When Mg3PdAu5Zn3 (Imm2) (+0.5% uniaxial strain along [100]) is calculated with CHGNet 0.3.0 (machine-learned potential), the atomic volume is 16.8 Å3/atom.
We ran HSE06 on orthorhombic Cd1 Mg1 Se5 Zn3 (Imm2, No. 44) and found that its atomic volume is 24.8 Å3/atom.
When Zr4GaSi (I422) (at 1.5 GPa) is calculated with optPBE-vdW, the atomic volume is 19.8 Å3/atom.
When orthorhombic Ba2 Bi1 O6 Ta1 (Amm2, No. 38) is calculated with MACE-MPA-0+D3(BJ) (machine-learned potential), the atomic volume is 16.8 Å3/atom.
We ran r2SCAN on Mg3CrO6 (R3) and found that its atomic volume is 9.9 Å3/atom.
We ran PET-OMat-S (machine-learned potential) on tetragonal Al1 Co1 Cu1 (I4mm, No. 107) (uniaxial [100] strain of -1.5%) and found that its atomic volume is 11.9 Å3/atom.
We ran r2SCAN+D3(BJ) on AgAuS (P21/m) and found that its atomic volume is 21.9 Å3/atom.
We ran r2SCAN on rhombohedral Hg3 K1 Rb2 Sb2 (R-3m, No. 166) and found that its atomic volume is 35.2 Å3/atom.
When C11b Cr2Al (I4/mmm, No. 139) (uniaxial [100] strain of +1%) is calculated with r2SCAN+rVV10, the atomic volume is 12.3 Å3/atom.
When PdAuAl2 (P-3m1) is calculated with PET-MAD-S 1.6 (machine-learned potential), the atomic volume is 17.5 Å3/atom.
We ran PBEsol on In6N3P2As (Pmm2) and found that its atomic volume is 16.8 Å3/atom.
When orthorhombic As3 Ga4 In4 P5 (Pmm2, No. 25) is calculated with GAM, the atomic volume is 25.0 Å3/atom.